| Formula | Space group | Case | Theory | Result |
|---|---|---|---|---|
| Ge2TeSe | R-3m | - | r2SCAN+rVV10 | shear modulus of elasticity 49 GPa; modulus of elasticity 114 GPa |
| Nb5CuB3 | Pmc21 | - | r²SCAN | heat of formation -0.56 eV per atom |
| TiW3N4 | C2 | - | r²SCAN | K0 380 GPa |
| Li2Cu2O3 | I4/mmm | - | r²SCAN | heat of formation -1.21 eV per atom |
| Y2MnFeCo2Si4 | P-4m2 | - | r²SCAN | shear modulus of elasticity 95 GPa; modulus of elasticity 231 GPa |
| MgHgTe2 | I-42d | - | r2SCAN+rVV10 | mean atomic volume 34.0 A^3/atom |
| Sc4Mg3Ag3 | R-3m | - | r²SCAN | calculated band gap Eg 0.00 eV |
| CuCdSi3As5 | P1 | element: Si | r2SCAN, initial state alone | average Si 2p3/2 binding energy in the initial-state approximation 100.77 eV; span of 2p3/2 core-level energies over all silicon sites without final-state effects 1.35 eV |
| NaFe4N4 | I4/m | - | r²SCAN | heat of formation -0.17 eV per atom |
| Cs2CeO3 | Cmc21 | - | r2SCAN+rVV10 | shear modulus of elasticity 15 GPa; modulus of elasticity 39 GPa |
| Mg2MnWN4 | P21 | - | r²SCAN | heat of formation -0.92 eV per atom |
| CsFeO2 | P21/c | - | r2SCAN+U | net magnetization after relaxing the spin orientations 0.00 T; stabilisation of the most favourable collinear or non-collinear magnetic structure with respect to FM 324 meV per magnetic atom |
| Mg5B4 | Immm | - | r²SCAN | mean atomic volume 13.5 A^3/atom |
| FeF3 | P6/mmm | - | r2SCAN+U | energy gain of the lowest magnetic state found (collinear or noncollinear) over the trial's own order 8.3 meV per magnetic atom; energy lowering due to spin noncollinearity with the structure frozen 8.8 meV per magnetic atom; angle between the closest noncollinear magnetic moments 120 deg; energy gain of noncollinear order over the lowest collinear state 8.3 meV per magnetic atom; energy gain of noncoplanar order over the lowest coplanar or collinear state 0.0 meV per magnetic atom; stabilisation of the most favourable collinear or non-collinear magnetic structure with respect to FM 132 meV per magnetic atom |
| TaC2O6 | P-4 | - | r2SCAN+rVV10 | mean atomic volume 13.0 A^3/atom |
| HfTe2O5F2 | Cmme | - | HSE06+D3 | heat of formation -2.04 eV per atom |
| Be4Ge5As6Te | F-43m | - | HSEsol | calculated band gap Eg 0.87 eV |
| CdInSnMoO6 | R3 | - | r2SCAN+U | density 7.14 g/cm^3; energy relative to competing phases 37 meV atom⁻¹ |
| TaCoSi2 | P1 | - | r²SCAN | density 9.58 g/cm^3; energy relative to competing phases 80 meV atom⁻¹; cohesive energy per atom 5.98 eV per atom; density of states at the Fermi level 0.39 per eV per atom |
| LaMn2N2 | P-3m1 | - | r²SCAN | density 6.75 g/cm^3; energy relative to competing phases 119 meV atom⁻¹; cohesive energy per atom 4.79 eV per atom; density of states at the Fermi level 0.17 per eV per atom |
| ZnInSbPo | R3m | - | r2SCAN+rVV10 | mean atomic volume 32.7 A^3/atom |
| Co3Ga2Ge | Cmmm | - | r²SCAN | shear modulus of elasticity 79 GPa; modulus of elasticity 208 GPa |
| InSiTe3 | R-3 | - | HSE | calculated lowest direct bandgap 1.36 eV |
| Ba3La2Sb4 | Pnma | - | r²SCAN | net spin moment 0.00 Bohr magnetons per atom |
| NaHgAs | P21/m | - | r2SCAN+rVV10 | calculated lowest direct bandgap 1.58 eV |
| Sc2TiPd4SbTe3 | P-42m | - | r²SCAN | net spin moment 0.00 Bohr magnetons per atom |
| GaHfSbO6 | P321 | - | r2SCAN+rVV10 | heat of formation -2.52 eV per atom |
| NbV2In | Fm-3m | - | GGA-PBEsol | calculated band gap Eg 0.10 eV |
| LaYGa2O6 | Pmn21 | - | r²SCAN | mean atomic volume 11.4 A^3/atom |
| Fe6BeGa | I41/amd | - | GGA-PBEsol | net spin moment 1.46 Bohr magnetons per atom |
| Mg6CoO8 | Fm-3m | - | r2SCAN+U | shear modulus of elasticity 114 GPa; modulus of elasticity 274 GPa |
| Co5Ge3 | C2/c | - | r²SCAN | mean atomic volume 12.1 A^3/atom |